Simulation summary

With DD-PBE0, we obtain for interstitial H in non-crystalline InGaZnO₄ (168-atom supercell, sample 5, EF at the CBM, referenced to ½H₂) (remark: a learned potential made the glass; the activation energy is too high, to judge by measurements) an E_f + Em (lowest formation energy, long-range migration barrier), q = +1 of 0.75 eV.